Computed values

Compound & Symmetry & Case & Theory & Remark & Result \\
\hline
Sc2Fe2CSn2 & C2/m & ferromagnetic (010) sheets with alternating magnetization & LDA & - & D(E) averaged from about 0.4 eV below to about 0.4 eV above E_F 0.863 states/eV per atom; maximum local spin moment 1.199 μB \\
Ni2CoSb8 & P-1 & - & HSE06 & - & D(E) averaged from about 0.4 eV below to about 0.4 eV above E_F 0.359 states/eV per atom \\
ScTi3N4 & P63/mmc & - & PBEsol & - & D(E) averaged from about 0.4 eV below to about 0.4 eV above E_F 0.361 states/eV per atom; shear modulus (VRH average) 185.9 GPa; Young's modulus (Voigt–Reuss–Hill average) 455.0 GPa; C11 519.2 GPa; C12 144.4 GPa; C13 155.2 GPa \\
Mn5Ca5O13 & P4/m & - & r²SCAN & not the ground state & D(E) averaged from about 0.4 eV below to about 0.4 eV above E_F 0.064 states/eV per atom; spin polarisation of the electronic states near the Fermi level 99.99 %; maximum local spin moment 3.292 μB \\